Crystal; System; Functional; Remark; d(P–O) of the new bond in the product [angstrom]; d(Cl–Si) of the new bond in the product [angstrom]
dehydrated a-SiO2 (1.4 free OH nm⁻², strained and exposed Si); reaction PCl3 → PCl2* + Cl* (opening one of the surface's Si-O bonds), slab cell with a surface area of 1.45 nm²; r²SCAN+rVV10; "one patch of a glass that a learned potential made; the slab has a lower form"; 1.56; 2.11